DFT results

- Al4P3N (space group P-43m): DFT-LDA Hill shear modulus 57.54 GPa, Young's modulus (Voigt–Reuss–Hill average) 146.5 GPa, elastic modulus C11 160.6 GPa, elastic modulus C12 81.39 GPa, elastic modulus C44 73.88 GPa